{"compound": "Nb₃Ni₂", "space_group": "I4/mmm, #139", "method": "r2SCAN+rVV10", "calculated band gap Eg [eV]": 0.00}
{"compound": "Li₂PbI₄", "space_group": "Cmmm, #65", "method": "r2SCAN+rVV10", "calculated band gap Eg [eV]": 3.16}
{"compound": "Cu₂CdSiTeSe₃", "space_group": "Cm, #8", "method": "HSE06", "calculated band gap Eg [eV]": 1.41}
{"compound": "W₃₁Pd", "space_group": "Fm3̄m, #225", "method": "r2SCAN", "calculated band gap Eg [eV]": 0.00}
{"compound": "Nb₂OsB₂", "space_group": "P4/mnc, #128", "method": "PBEsol", "calculated band gap Eg [eV]": 0.00}
{"compound": "Y4In3Ga(AsO4)8", "space_group": "I-42m", "method": "B3LYP", "calculated band gap Eg [eV]": 4.42}
{"compound": "In₄GeSe₄", "space_group": "Pa3̄, #205", "method": "HSE06", "calculated band gap Eg [eV]": 1.47}
{"compound": "AsSe₂", "space_group": "C2, #5", "method": "HSE06", "calculated band gap Eg [eV]": 1.75}